| formula | system | functional | remark | theoretical median Γ-point band gap including tail states [eV] |
|---|---|---|---|---|
| Si-rich a-SiN:H with 13 at.% H (Si₅₂N₅₆H₁₆ model) | sampled over 5 simulation boxes of 124 atoms | PBE0-D3(BJ) on r²SCAN+rVV10 geometries | the glass is a bond-switching model | 4.08 |
| porous OSG (SiCOH) with CH3/Si = 2/3 (Si₂₇C₁₈O₄₅H₅₄ cell) | sampled over 5 simulation boxes of 144 atoms | r²SCAN on r²SCAN+rVV10 geometries | the glass is a bond-switching model | 6.38 |
| TiSi₂O₆ glass | sampled over 5 simulation boxes of 108 atoms | PBE0-D3(BJ) on r²SCAN+rVV10 geometries | a learned potential made the glass | 5.78 |